Calculated properties

[PBE+D3(BJ)] ordered Hf0.5Zr0.5S2 [P2/m], 2D sheet, number of layers: 3: cleavage energy = 0.42 J/m2
[PBE+D3(BJ)] ordered InSe0.5S0.5 [C2/m], 2D sheet, number of layers: 2: cleavage energy = 0.54 J/m2